DFT results

Co₃PdSiGe [Pm]; DFT (r2SCAN) (remark: doubtful: it includes the strain energy of another functional's geometry); ΔEf: -0.18 eV per atom
TaMo2WAs6 [Cm]; revPBE (remark: doubtful: it includes the strain energy of another functional's geometry); ΔEf: -0.21 eV per atom
Ta₂Ru₃Ni₃ [Pmmm]; DFT-PBE; ΔEf: -0.30 eV per atom
TiSi₅N₈ [I4̄]; PET-MAD-S 1.6 (machine-learned potential); ΔEf: -1.22 eV per atom
MgGe₂PbO₅ [P3m1]; DFT (r2SCAN) (remark: doubtful: it includes the strain energy of another functional's geometry); ΔEf: -1.11 eV per atom
Al₅N₂Sb₂As [C2]; WC (remark: doubtful: it includes the strain energy of another functional's geometry); ΔEf: -0.47 eV per atom
LiCuH₂ [P4/mmm]; optB88-vdW; ΔEf: -0.12 eV per atom
NbSiC2 [P63mc]; DFT (r2SCAN); ΔEf: 0.03 eV per atom